First-principles data

- ferroelectric LiTaO3 [R3c], Ag substitutional on Ta (Ag_Ta): DFT (r2SCAN) nearest-neighbor Ag-O distance (charge state +4) 1.96 Å, Ag displacement from the ideal lattice site, charge state +4 0.10 Å, nearest-neighbor Ag-O distance (charge state 0) 2.00 Å, Ag displacement from the ideal lattice site, charge state 0 0.10 Å, nearest-neighbor Ag-O distance (charge state -1) 2.01 Å, Ag displacement from the ideal lattice site, charge state -1 0.07 Å